| Formula | System | Functional | Remark | Result |
|---|---|---|---|---|
| 7 at.% F-doped silica glass (SiOF) modeled as Si$_{36}$F$_{8}$O$_{68}$ | reaction Si-O + HF → Si-F + H-O of one molecule with one Si-O bond, lowest among the bonds of this kind examined | r2SCAN+rVV10 | this method missed its lab check on reaction energies; the glass is a bond-switching model | energy of reaction from the separated gas molecule and glass, negative when energetically favored -0.70 eV |
| wurtzite Al0.67Sc0.33N with B on 8.33% of the cation sites | (0001) film at -3% biaxial strain, one quasi-random Al28Sc16B4N48 cell, single domain | r2SCAN | not checked against measurements | stiffness tensor element c$_{11}$ 320 GPa; stiffness tensor element c$_{12}$ 169 GPa; stiffness tensor element c$_{13}$ 126 GPa; stiffness tensor element c$_{33}$ 252 GPa; stiffness tensor element c$_{44}$ 74 GPa |
| carbon dangling bond back-bonded to three silicon atoms near the interface of SiO$_{2}$ on the polar basal faces of 4H-SiC (model #2) | in the 4H-SiC, 1.0 Å away from interface 2 with SiO$_{2}$, C face (000$\bar{1}$) | HSE06 | one site in one model; this method failed its lab check | trap energy E$_{T}$ − E$_{V}$ for the 0/-1 transition, with E$_{V}$ of 4H-SiC 1.58 eV; energy of the 4H-SiC CBM above the 0/-1 transition level 1.55 eV; Fermi level above the amorphous SiO$_{2}$ VBM at which charge states 0 and -1 have equal formation energy 4.31 eV; (0/-1) charge transition level below the CBM of amorphous SiO$_{2}$ 3.16 eV |
| vacuum-separated Hf$_{0.5}$Zr$_{0.5}$O$_{2}$ (001) slab containing 2 cation planes and constructed from the non-centrosymmetric orthorhombic structure (space group Pca2_1) | polar axis: c, ordering: alternate Hf and Zr planes, adsorbates per 26 Å²: 1 OH⁻ on positive face, 1 H⁺ on negative face | LDA on r2SCAN+rVV10 geometries | not checked against measurements; it may have no barrier to the lower form; rough, as the bare film leaves this phase; only metastable | reaction energy ΔE per +/− charge pair deposited on the surfaces of the adsorbate-free slab, with H$_{2}$O as reactant (negative if downhill) -1.368 eV |